{"formula": "diffusion of the interstitial Cu along the Σ13 (320)[001] symmetric tilt grain boundary in rock-salt TiN", "xc": "PBEsol", "remark": "not checked against measurements; a path might leave an antisite behind; may depend on the cell's width", "diffusion barrier along [2-30] [eV]": 7.03, "excess migration barrier over bulk for the easiest direction [eV]": 1.16, "migration barrier in the easiest direction minus the bulk's, plus the segregation energy [eV]": -5.74}
{"formula": "clean Ge(100)-p(2×2) with buckled dimers", "case": "Cl atom (bonded to Ge of the surface) of the adsorbed product of the step AlCl3 → AlCl2* + Cl*, adsorbate coverage of 0.78 per nm²", "xc": "r2SCAN+rVV10", "remark": "the product may have lower forms", "d(Cl–Ge_surf) [angstrom]": 2.19, "Δz above the uppermost heavy atom of the adsorbate-free surface [angstrom]": 1.5}
{"formula": "Pca2₁ Hf0.5Zr0.5O2 with 12.5% Ga on cation sites, compensated by vacancies on 3.12% of O sites", "case": "lattice-matched to the polar phase's (001) plane under -2% biaxial strain, own minimum-energy orientation, cation disorder from a single Hf14Zr14Ga4O62 SQS", "xc": "r2SCAN+rVV10", "remark": "not checked against measurements", "energy relative to the polar o-phase (Pca2_1) film [meV per formula unit]": -20.7}
{"formula": "HfO2:(Ca,Mo) in the polar Pca2₁ phase, on 3.12% and 3.12% of cation sites respectively", "case": "zero external stress, one special quasi-random Hf30CaMoO64 cell, domain-wall-free switching with interchange of the spacer and polar layers", "xc": "PBEsol", "remark": "not checked against measurements; another path to the same state is lower", "polarisation switching barrier [meV per formula unit]": 73.0}
{"formula": "a single Ti adatom on monolayer h-BN under 3% of biaxial tension", "xc": "rev-vdW-DF2", "remark": "the same calculation in r2SCAN+rVV10 missed its lab check on barriers; a closer site of lower spin may have been missed", "minimum activation energy for surface diffusion by hopping [eV]": 0.226}
{"formula": "zinc-blende Si0.5Ge0.5", "case": "O–B defect pair (O_{i}–B_{Ge}), an ordered alloy, charge -1, Cs symmetry, local vibrational mode: the 9th highest of 11, in a phonon gap", "xc": "r2SCAN", "remark": "its lab check passed, but had no case like this", "¹¹B→¹⁰B isotope shift of the harmonic frequency for the defect's B atom [cm^-1]": 1.5}
{"formula": "NbSi2", "sg": "P6_222", "case": "vacancy-mediated migration of Pd, substitutional on the Si site, paired with V_Si", "xc": "r2SCAN", "net Bader charge of the Pd atom in the transition state [e]": -0.87, "local magnetic moment on Pd in the transition state [μB]": 0, "defect relaxation volume in the saddle-point configuration [Å3]": 5.9, "shortest Pd-Si interatomic distance at the saddle point [angstrom]": 2.44, "shortest Pd-Nb interatomic distance at the saddle point [angstrom]": 2.69}
{"formula": "Si(100)-(2×1):H,OH with one of each on every dimer and all OH along the same edge of the row", "case": "C atom (in a molecule with no bond to the surface; bonded to H and 2 N) of intact adsorbed imidazole, adsorbate coverage of 0.85 per nm²", "xc": "HSE06 ΔSCF on r2SCAN+rVV10 geometries", "remark": "the surface is metastable, as it has a lower form", "C 1s binding energy (referenced to the vacuum level of the adsorbate-free surface, calibrated to one measured line) [eV]": 291.58}
{"formula": "an extra Rh atom in amorphous La2Si2O7", "case": "charge +2, Fermi level at mid-gap, mean over cells' lowest sites", "xc": "HSE06 on r2SCAN geometries", "remark": "not checked against measurements; a learned potential made the glass; the glass settled further in some cells", "solution energy with a gas-phase Rh atom as reference [eV]": -2.45}
{"formula": "MoSi2", "sg": "I4/mmm", "case": "brittle cleavage on a (001) plane containing an interstitial boron layer, C11b-type structure, B coverage 2.44 nm⁻² (1 per 4 in-plane primitive cells), neutral supercell, cut across a 1.33 Å interplanar gap, both faces Si-terminated", "xc": "r2SCAN", "rigid-body separation energy E_sep at a crack opening of 0.25 Å [J/m²]": 0.365, "rigid-body separation energy E_sep at a crack opening of 0.45 Å [J/m²]": 0.949, "rigid-body separation energy E_sep at a crack opening of 0.53 Å [J/m²]": 1.205, "rigid-body separation energy E_sep at a crack opening of 0.65 Å [J/m²]": 1.589, "rigid-body separation energy E_sep at a crack opening of 0.9 Å [J/m²]": 2.323, "rigid-body separation energy E_sep at a crack opening of 1.4 Å [J/m²]": 3.327}
{"formula": "amorphous In-Ga-Zn-O (In:Ga:Zn = 3:2:1)", "case": "nearest metal to an H on metal at an O vacancy holding one H (charge +1)", "xc": "LAK on r2SCAN geometries", "remark": "such values missed their lab check, which had only other elements; a learned potential made the glass; some sites include a lasting rearrangement of the glass", "average absolute ¹¹⁵In quadrupole coupling constant C_Q over 10 sites occupied by In [MHz]": 212, "smallest ¹¹⁵In NMR quadrupolar coupling magnitude C_Q among 10 sites where the atom in question is indium [MHz]": 79, "largest ¹¹⁵In NMR quadrupolar coupling magnitude C_Q among 10 sites where the atom in question is indium [MHz]": 340, "SD (1σ) of abs(C_Q) for ¹¹⁵In over 10 In sites [MHz]": 98, "¹¹⁵In NQCC magnitude abs(C_Q), averaged over the 4 sites where it is bonded to 4 O and 1 H [MHz]": 184, "¹¹⁵In NQCC magnitude abs(C_Q), averaged over the 6 sites where it is bonded to 5 O and 1 H [MHz]": 230}
{"formula": "R3m InGaZnO4 with 11.1% of the Zn atoms replaced by Mn (1.4×10²¹ cm⁻³)", "case": "crystal with separate Ga and Zn layers, neutral dopants in a periodic supercell, undoped r2SCAN lattice parameters, without SOC", "xc": "LAK on r2SCAN geometries", "remark": "not checked against measurements; the valence band edge is ill-defined", "computed centroid of the lowest majority-spin in-gap impurity band above the VBM [eV]": 0.51, "computed bottom of the lowest majority-spin impurity band in the gap, above the valence band edge [eV]": 0.49, "computed lowest spin-majority gap impurity band, upper edge above the VBM [eV]": 0.54, "occupation of the lowest in-gap majority-spin impurity band [%]": 100, "PDOS weight on Mn of the lowest majority-spin in-gap impurity state [%]": 76, "share on Mn's neighbours of the lowest majority-spin impurity band in the gap [%]": 14}
{"formula": "initially clean Ag(111) after adsorption of 3.5 O atoms per nm²", "case": "removal of one surface atom as AgO(g), cell area 0.86 nm²", "xc": "r2SCAN+rVV10", "remark": "not checked against measurements; an upper bound", "removal energy at the easiest site found, with any ligands taken from the surface [eV]": 4.65}
{"formula": "amorphous Ga2O3", "case": "O atom (bonded to 4 Ga at 1.91 to 2.11 Å), defect-free, quenched sample 7", "xc": "r2SCAN", "remark": "such values missed their lab check; a learned potential made the glass", "C_Q(¹⁷O) [MHz]": 2.15, "quadrupolar asymmetry": 0.45}
{"formula": "bare alpha-Al2O3(0001)", "case": "reaction Al(SCH3)2* + CH3SH(g) → Al(SCH3)3* + H* (on O) at a top Al atom (originally bonded to 3 O), cell area 1.37 nm²", "xc": "HSE06-D3(BJ)//r2SCAN+rVV10", "remark": "not checked against measurements", "reaction energy of the ligand's uptake [eV]": -2.80}
{"formula": "HfZrO4", "sg": "Pc", "case": "S on O's site, on the O site with 2 Hf + 2 Zr neighbours at a mean 2.19 Å, net spin 0 μB at charge +4 and 1 μB at charge +3, in a metastable form at charge +3", "xc": "HSE06", "remark": "it has rearranged away from the named sites; one charge is never the lowest (negative U)", "offset ΔQ of the potential energy curve minima for charge states +4 and +3 [amu^½ Å]": 5.53, "largest single-atom relaxation between charge states +4 and +3 [angstrom]": 0.70}
{"formula": "amorphous In-Ga-Zn oxide (In:Ga:Zn = 2:1:2)", "case": "In atom (bonded to 5 O; to 4 O without the defect; 2.52 Å from the defect) at interstitial H (charge -1; as a hydroxyl; nearest metals Zn at 2.4 Å, In at 2.5 Å, Zn at 2.7 Å, In at 2.9 Å and In at 3.0 Å)", "xc": "r2SCAN", "remark": "such values missed their lab check, which had only other elements; a learned potential made the glass; it may ionize in a larger cell; metals trap two of the electrons, and in HSE06 such forms are almost never as stable as charge +1", "C_Q(¹¹⁵In) [MHz]": -145, "quadrupolar asymmetry": 0.68}
{"formula": "amorphous gallium-zinc oxide (1:2 Ga:Zn)", "case": "metal with a share of the trapped electrons at an O vacancy holding one H (charge -1; with two electrons trapped on metals)", "xc": "HSE06 on r2SCAN geometries", "remark": "such values missed their lab check; a learned potential made the glass; some sites may ionize in a larger cell; some sites include a lasting rearrangement of the glass; most sites are probably less stable than at charge +1", "mean absolute ⁷¹Ga quadrupolar coupling constant C_Q over 18 sites where that atom is Ga [MHz]": 27.1, "minimum magnitude of C_Q(⁷¹Ga) over 18 such Ga sites [MHz]": 14.7, "absolute ⁷¹Ga C_Q (highest of 18 sites where that metal is Ga) [MHz]": 48.8, "std. dev. (1σ) of abs(C_Q) for ⁷¹Ga over 18 sites where the atom is Ga [MHz]": 7.9}
{"formula": "α-cristobalite SiO2(101) surface with 4.9 single silanol groups per nm²", "case": "band of the Ta-O stretch of OH bonded to Hf and Ta (one mode per cell) at the reacting site after the step Ta-O-H* + HfCl4 → Ta-O-HfCl3* + HCl (earlier: TaCl5 binds at O-H and loses Cl as HCl, then H2O replaces the grafted group's Cl with OH, releasing HCl (four times)), simulation cell of 1.6 nm²", "xc": "r2SCAN+rVV10", "remark": "not checked against measurements; the product may have lower forms", "infrared band strength per cell for out-of-plane polarisation [km/mol]": 67}
{"formula": "β-phase Si3N4(0001) at coverages of 6.0 NH2 nm⁻² and 6.0 NH nm⁻²", "case": "reaction N-H* + N-Si(NH2)3* → (N)2Si(NH2)2* + NH3 (condensation; following N-H* + SiCl4 → N-SiCl3* + HCl and then N-SiCl3* + NH3 → N-SiCl2(NH2)* + HCl and then N-SiCl2(NH2)* + NH3 → N-SiCl(NH2)2* + HCl and then N-SiCl(NH2)2* + NH3 → N-Si(NH2)3* + HCl; the grafted Si is bonded to one NH of the surface), simulation cell of area 1.50 nm²", "xc": "HSE06-D3(BJ)//r2SCAN+rVV10", "remark": "not checked against measurements", "reaction energy to the separated products [eV]": 0.50}
{"formula": "bare MgO(100) surface", "case": "ordered monolayer of the carboxylic acid C5H10O2 (R-COOH → RCOO* + H*, R = butyl, H* on a surface anion), grafting density 3.79 molecules/nm², 1 per simulation cell", "xc": "optB88-vdW on rev-vdW-DF2 geometries", "remark": "this kind of calculation missed its lab check; such changes were mostly too negative", "coating-induced work function change Δφ from the vacuum level shift under flat-band conditions [eV]": 0.90}
{"formula": "wurtzite GaN", "case": "Re replacing Ga, charge +3, spin 1/2, about Cs symmetry, nucleus: Ga with 4 N at 1.91 to 2.05 Å, 3.28 Å from the atom with the most spin, mean of 4 alike", "xc": "HSE06", "remark": "the isotropic part lacks core polarization", "smallest-magnitude principal value of the ⁶⁹Ga hyperfine tensor [MHz]": 46.4, "⁶⁹Ga principal hyperfine coupling constant (second largest in magnitude) [MHz]": 46.8, "principal value of A(⁶⁹Ga) with the greatest magnitude [MHz]": 64.2}
{"formula": "MoC", "sg": "P-6m2", "case": "vacancy-mediated migration of Be, Mo sublattice, paired with V_Mo, rich limits at the elemental references or the onset of spontaneous vacancy formation, other compounds not considered", "xc": "r2SCAN", "remark": "this method missed its lab check; diffusion in real samples may be far faster", "diffusion activation energy at the equilibrium vacancy concentration under Mo-rich conditions [eV]": 7.95, "diffusion activation energy at the equilibrium vacancy concentration under C-rich conditions [eV]": 7.53}
{"formula": "diffusion of the interstitial N along the (112)[1-10] symmetric tilt grain boundary in θ-CuAl2", "xc": "PBEsol", "remark": "not checked against measurements; some host atoms leave their sites in the lowest form", "diffusion barrier along [1-10] [eV]": 1.72, "diffusion barrier along [11-1] [eV]": 1.72, "excess migration barrier over bulk for the easiest direction [eV]": 0.17, "migration barrier in the easiest direction minus the bulk's, plus the segregation energy [eV]": 0.04}
{"formula": "[Y(C10H12N2O8)(H2O)2]⁻ anion in water", "case": "dodecahedral, singlet, ligand bound by 2 amine N and 4 carboxyl O; ligand, in any protonation state: ethylenediaminetetraacetate", "xc": "B3LYP-D4/C-PCM with no outer waters", "length of the shortest bond between Y and a carboxyl O of the ligand [angstrom]": 2.293, "longest Y–O(carboxyl) bond length [angstrom]": 2.326, "Y–N(amine) distance [angstrom]": 2.595, "minimum Y–O(H2O) bond distance [angstrom]": 2.454, "longest Y–OH2 bond length [angstrom]": 2.460}
{"formula": "SiC", "sg": "P6_3mc", "case": "Be_Si at the C-core 90° Shockley partial in the basal plane, 4H polytype, Burgers vector 1/3⟨1-100⟩, line along ⟨11-20⟩, glide plane (0001), core structure: glide set, with the double-period reconstruction, one defect per 12.3 Å of line", "xc": "HSE06 on r2SCAN geometries", "remark": "the same calculation in r2SCAN missed its lab check in Si", "defect–dislocation binding energy at midgap EF, q = -1 at the core and q = -2 in the bulk, positive for attraction [eV]": 0.63, "Eb to the dislocation (q = 0, Eb > 0 attractive) [eV]": 2.00, "Eb to the dislocation (q = -1, Eb > 0 attractive) [eV]": 1.09, "Eb to the dislocation (q = -2, Eb > 0 attractive) [eV]": 0.16}
{"formula": "TaSi2", "sg": "P6_222", "case": "C40, [01-10](0001) shear, all other σij = 0", "xc": "PBEsol", "shear stress (true) at 18.7% applied shear strain [GPa]": 20.5, "shear stress (true) at 19.8% applied shear strain [GPa]": 20.5, "shear stress (true) at 21% applied shear strain [GPa]": 19.7}
{"formula": "zinc-blende InP", "sg": "F-43m", "case": "P–O defect pair (P_{In}–O_{P}), q = +1", "xc": "r2SCAN", "q_Bader(P) for one atom 1.7 Å from the defect center [e]": 0.06, "⟨q_Bader⟩ over 3 In atoms at 2.9 Å from the defect centre [e]": 1.02, "⟨q_Bader⟩ over 3 P atoms at 3.3 Å from the defect centre [e]": -0.59, "⟨q_Bader⟩ over 5 In atoms at 4.3 Å from the defect centre [e]": 0.82, "⟨q_Bader⟩ over 3 P atoms at 5.0 Å from the defect centre [e]": -0.82}
{"formula": "amorphous InGaZnO4 generated with a cooling rate of 3 K/ps", "case": "O atom (bonded to 3 In and 1 Zn; 2.58 Å from the defect) at an O vacancy with one H 4.4 Å away (charge +1; as H on metal; the missing O was bonded to 2 Ga and 1 Zn; the metals nearest to the vacant site are Ga at 1.8 Å, Ga at 2.0 Å, Zn at 2.7 Å, Zn at 2.9 Å and Zn at 3.2 Å)", "xc": "r2SCAN", "remark": "such values missed their lab check; a learned potential made the glass", "C_Q(¹⁷O) [MHz]": 1.82, "quadrupolar asymmetry": 0.84}
{"formula": "Mo", "sg": "Im-3m", "case": "cleavage fracture on a (100) plane decorated with Y_Mo substitutional defects, Γ_Y = 2.52 nm⁻² (1 per 4 primitive 2D cells), cell charge q = 0, cleaved between atomic planes spaced by 1.58 Å", "xc": "RPBE on rescaled r2SCAN geometries", "remark": "not checked against measurements; may be of another magnetic state", "relaxed W_sep (total for the two surfaces) [J/m²]": 4.68}
{"formula": "Ge dangling bond back-bonded to three Ge atoms near the HfO2/Ge(001) interface", "case": "0.7 Å into the Ge from interface 2, the lower (001) face of Ge against HfO2, total charge 0, reaction: Ge-H + H′2 → Ge-H′ + HH′", "xc": "r2SCAN+rVV10 + transition-state theory with a kT/h prefactor", "remark": "one path at one site in one model; an end point may not be fully relaxed; more than one step, with one saddle converged; not checked against measurements", "log10 of the ZPE-corrected reverse rate constant in s⁻¹ at 125 °C": -2.0, "log10 of the ZPE-corrected reverse rate constant in s⁻¹ at 400 °C": 4.3}
{"formula": "rutile SnO2", "case": "S replacing O, charge +1, spin 1/2, about C2v symmetry, nucleus: Sn with 6 O at 2.04 to 2.08 Å, 4.85 Å from the atom with the most spin, mean of 4 alike", "xc": "r2SCAN on HSE06 geometries", "remark": "this charge is never the stable one", "site spin magnetisation (Voronoi-cell integration) [electrons]": 0.000}